Simulation summary

Crystal	Symmetry	Method	Calculated energy band gap [eV]
Ni2Pt	Cm	r²SCAN	0.0
Ir2TiCaSi	No. 119	HSE	0.0